First-principles data

Within PBEsol, WNb in Fd-3m (on the lattice of TaNb) is found to have a room-temperature resistivity of 7.0 μΩ·cm.
Hf₃Zn₂In in P4/mmm was studied in r²SCAN, where its room-temperature resistivity equals 36.3 μΩ·cm.